Simulation summary

Within SevenNet-l3i5 (machine-learned potential), N2 Si1 Zn1 (space group I-42d) is found to have a VRH shear modulus G of 107.9 GPa, a Young's modulus (Voigt–Reuss–Hill average) of 276.5 GPa, an elastic tensor component C11 of 309.1 GPa, an elastic tensor component C12 of 155.6 GPa, an elastic tensor component C13 of 171.3 GPa and an elastic tensor component C33 of 278.9 GPa. n = 2 Ruddlesden–Popper Sr3Ti2O7 was studied in r²SCAN, where its enthalpy of formation equals -3.40 eV per atom. Within r2SCAN+rVV10, Al1 C1 Hf2 (space group R-3m) (keeping the Hf2GaC lattice) is found to have a density of electronic states g(E) within roughly 0.2 eV on either side of the Fermi level of 0.256 states/eV per atom and an average v_F of 6.600 10⁵ m/s. MgCdSTe (space group R3m) was studied in r²SCAN, where its volume equals 28.8 A^3/atom. Al7 P1 Sb6 (space group I-4m2) was studied in HSEsol, where its computed direct gap E_g,dir equals 1.425 eV. Within r²SCAN, ordered Cd0.4Zn0.6S0.4Te0.6 (space group R3m) (+0.8% equibiaxial strain in (0001)) is found to have a volume of 27.6 A^3/atom. Within PET-OMat-S (machine-learned potential), K4Na2Li2TeSe3 (space group Fmm2) is found to have a polycrystalline transverse sound velocity of 2.019 km s⁻¹ and a Debye temperature Θ_D from the average sound velocity of 217.4 K. Within rev-vdW-DF2, ordered VGe0.5Sn0.5 (space group Pmm2) is found to have a density of electronic states g(E) within roughly 0.2 eV on either side of the Fermi level of 0.765 states/eV per atom. Within PBEsol, As3 Ba4 Bi1 In1 Tl3 (space group Cm) is found to have a bulk modulus B of 34 GPa. Ge1 Si4 Sn1 (space group Imm2) was studied in PBEsol, where its VRH shear modulus G equals 49.69 GPa, its Young's modulus (Voigt–Reuss–Hill average) equals 122.8 GPa, its Poisson's ratio ν_H in the Hill approximation equals 0.235, its empirically estimated Vickers hardness equals 7.503 GPa and its polycrystalline P-wave velocity equals 6.210 km s⁻¹. Within r²SCAN, RhAsSe (space group P213) (at 5 GPa) (remark: without LO-TO splitting) is found to have an ω_max(Γ) of 289 cm^-1. WRu4Al3 (space group I4/mmm) (-0.75% uniaxial strain along [100]) was studied in MACE-MPA-0 (machine-learned potential), where its lowest ω_opt(Γ) (< 0 if imaginary) equals 116.8 cm^-1. Within G0W0+BSE, FeAuF6 (space group R-3) is found to have a binding energy of the first direct exciton of 1.668 eV, an energy of the first bright exciton of 4.047 eV and a refractive index at 589 nm including excitonic effects of 2.097. Within HSE03, Y2InN (space group P63/mmc) is found to have a computed band gap of 0.00 eV. Within PBEsol, ordered Zn0.75Cd0.25AsP (space group P1) is found to have an enthalpy of formation of -0.08 eV per atom. Within PBEsol, ordered Ga2BiAs0.5Sb0.5 (space group P3m1) is found to have a VRH shear modulus G of 24.95 GPa, a Young's modulus (Voigt–Reuss–Hill average) of 63.88 GPa, an elastic tensor component C11 of 82.51 GPa, an elastic tensor component C12 of 35.34 GPa, an elastic tensor component C13 of 24.32 GPa and an elastic tensor component C33 of 103.7 GPa.